First-principles data

Compound	Case	Theory	Remark	Result
vacuum-separated Hf0.5Zr0.5O2 (100) slab containing 8 cation planes and constructed from the tetragonal structure (space group P42/nmc)	orientation given for a 3.6 Å × 3.6 Å × 5.2 Å cell, alternating hafnium and zirconium planes, biaxial strain ε = -3%, bare surfaces	LDA on r2SCAN+rVV10 geometries	not checked against measurements; the film left that phase as it relaxed, and what it became depends on the search	slab excess energy over the equally strained bulk, divided by the combined area of both faces 1.648 J/m²; total energy referenced to the zero-strain bulk monoclinic phase (space group P21/c) 546.3 meV per cation; size of the vacuum-level shift from one face to the other 0.17 eV
unsupported 8-cation-layer (011) slab cleaved from ferroelectric o-ZrO2 (Pca21)	polar c axis, 1×2 supercell, 1 OH⁻ adsorbed on the positive surface and as many H⁺ on the negative surface per 76 Å² cell	r2SCAN on r2SCAN+rVV10 geometries	not checked against measurements; includes the effect of the field from its faces' net charge	surface excess energy per unit area relative to the parent crystal and gaseous H2O at 0 K, averaged over both sides 1.345 J/m²; E − E_ref (ref.: bulk monoclinic P21/c with isolated H2O at 0 K) 446.8 meV per cation
unsupported 8-cation-layer (101) slab cleaved from ferroelectric o-HfO2 (Pca21)	polar along c, F⁻ addition (positive face) paired with O-to-F exchange (negative face), 2 of each per cell, in-plane area 36 Å²	r2SCAN+rVV10	not checked against measurements; includes the effect of the field from its faces' net charge; it may have no barrier to the lower form; only metastable	area-normalized excess energy ΔE/2A (average of both faces, relative to the crystal and free HF and H2O at 0 K) 1.060 J/m²; relative energy (references: monoclinic P21/c bulk, free HF and free H2O, 0 K) 345.9 meV per cation; reaction energy per pair of surface charges added to the bare film, consuming HF and releasing H2O (negative = favorable) -2.974 eV; ΔE above the lowest-energy configuration found for the same film 44 meV per cation